{"formula": "monoclinic ZnAl₆SiN₈", "sg": "Pm", "case": "neutral Alᵢ center, 32 atoms per supercell", "xc": "PBE", "remark": "doubtful", "total spin magnetic moment of the cell [Bohr magnetons]": 0.191, "maximum spin magnetic moment on a single atom [Bohr magnetons]": 0.007}
{"formula": "WMo3", "sg": "R-3m", "case": "(0001) surface, 4.6 Å film", "xc": "PBEsol", "remark": "doubtful: it includes the strain energy of another functional's geometry", "surface energy σ [J/m2]": 3.41}